Within a collision-limit estimate on ωB97M(2)//PBE0-D3(BJ), the gas-phase reaction NbCl4(NEtMe) → NbCl4 + NEtMe (remark: not checked against measurements) is found to have an upper limit of log10 k∞ (k∞ in s⁻¹) at 200 °C of -8.6, an upper limit of log10 k∞ (k∞ in s⁻¹) at 300 °C of -3.7 and an upper limit of log10 k∞ (k∞ in s⁻¹) at 400 °C of -0.3.
Within a collision-limit estimate on r2SCAN-D4//PBE0-D3(BJ), the gas-phase reaction SnH3I → SnH3 + I (remark: not checked against measurements) is found to have an upper limit of log10 k∞ (k∞ in s⁻¹) at 200 °C of -12.8, an upper limit of log10 k∞ (k∞ in s⁻¹) at 300 °C of -7.8 and an upper limit of log10 k∞ (k∞ in s⁻¹) at 400 °C of -4.3.
the gas-phase reaction RhCp(CO)(SMe2) → RhCp(CO) + Me2S was studied in a collision-limit estimate on r2SCAN-D4//PBE0-D3(BJ) (remark: not checked against measurements; the program warned about an electronic state; a ground state's spin is unsure), where its upper limit of log10 k∞ (k∞ in s⁻¹) at 200 °C equals -0.9, its upper limit of log10 k∞ (k∞ in s⁻¹) at 300 °C equals 2.6 and its upper limit of log10 k∞ (k∞ in s⁻¹) at 400 °C equals 5.0.
the gas-phase reaction SbF2 → SbF + F was studied in a collision-limit estimate on r2SCAN-D4//PBE0-D3(BJ) (remark: not checked against measurements), where its upper limit of log10 k∞ (k∞ in s⁻¹) at 200 °C equals -33.2, its upper limit of log10 k∞ (k∞ in s⁻¹) at 300 °C equals -24.6 and its upper limit of log10 k∞ (k∞ in s⁻¹) at 400 °C equals -18.6.
Within a collision-limit estimate on ωB97M(2)//PBE0-D3(BJ), the gas-phase reaction [LuI3]2 → 2 LuI3 (remark: not checked against measurements) is found to have an upper limit of log10 k∞ (k∞ in s⁻¹) at 200 °C of -4.4, an upper limit of log10 k∞ (k∞ in s⁻¹) at 300 °C of -0.3 and an upper limit of log10 k∞ (k∞ in s⁻¹) at 400 °C of 2.7.
the gas-phase reaction B(vinyl)3 → B(vinyl)2 + vinyl was studied in a collision-limit estimate on r2SCAN-D4//PBE0-D3(BJ) (remark: not checked against measurements), where its upper limit of log10 k∞ (k∞ in s⁻¹) at 200 °C equals -23.8, its upper limit of log10 k∞ (k∞ in s⁻¹) at 300 °C equals -16.1 and its upper limit of log10 k∞ (k∞ in s⁻¹) at 400 °C equals -10.6.
Within a collision-limit estimate on r2SCAN-D4//PBE0-D3(BJ), the gas-phase reaction LaCl2(OiPr) → LaCl2 + OiPr (remark: not checked against measurements) is found to have an upper limit of log10 k∞ (k∞ in s⁻¹) at 200 °C of -34.1, an upper limit of log10 k∞ (k∞ in s⁻¹) at 300 °C of -24.9 and an upper limit of log10 k∞ (k∞ in s⁻¹) at 400 °C of -18.4.
the gas-phase reaction Ga(OiPr) → Ga + OiPr was studied in a collision-limit estimate on r2SCAN-D4//PBE0-D3(BJ) (remark: not checked against measurements), where its upper limit of log10 k∞ (k∞ in s⁻¹) at 200 °C equals -27.0, its upper limit of log10 k∞ (k∞ in s⁻¹) at 300 °C equals -19.4 and its upper limit of log10 k∞ (k∞ in s⁻¹) at 400 °C equals -14.1.
Within a collision-limit estimate on PBE0-D3(BJ), the gas-phase reaction TiCp2Cl2 → TiCpCl2 + Cp (remark: not checked against measurements) is found to have an upper limit of log10 k∞ (k∞ in s⁻¹) at 200 °C of -2.9, an upper limit of log10 k∞ (k∞ in s⁻¹) at 300 °C of 1.3 and an upper limit of log10 k∞ (k∞ in s⁻¹) at 400 °C of 4.3.
the gas-phase reaction InCl2(iPr-amd) → InCl2 + iPr-amd (iPr-amd: N,N'-diisopropylacetamidinato) was studied in a collision-limit estimate on ωB97M(2)//PBE0-D3(BJ) (remark: not checked against measurements), where its upper limit of log10 k∞ (k∞ in s⁻¹) at 200 °C equals -20.3, its upper limit of log10 k∞ (k∞ in s⁻¹) at 300 °C equals -13.1 and its upper limit of log10 k∞ (k∞ in s⁻¹) at 400 °C equals -8.1.
Within a collision-limit estimate on ωB97M(2)//PBE0-D3(BJ), the gas-phase reaction RuCpEt(CO)2 → RuEt(CO)2 + Cp (remark: not checked against measurements; far from the other functionals) is found to have an upper limit of log10 k∞ (k∞ in s⁻¹) at 200 °C of -25.2, an upper limit of log10 k∞ (k∞ in s⁻¹) at 300 °C of -17.2 and an upper limit of log10 k∞ (k∞ in s⁻¹) at 400 °C of -11.6.
the gas-phase reaction BMe2(NC4H8) → BMe2 + NC4H8 (NC4H8: pyrrolidino) was studied in a collision-limit estimate on r2SCAN-D4//PBE0-D3(BJ) (remark: not checked against measurements), where its upper limit of log10 k∞ (k∞ in s⁻¹) at 200 °C equals -32.4, its upper limit of log10 k∞ (k∞ in s⁻¹) at 300 °C equals -23.2 and its upper limit of log10 k∞ (k∞ in s⁻¹) at 400 °C equals -16.7.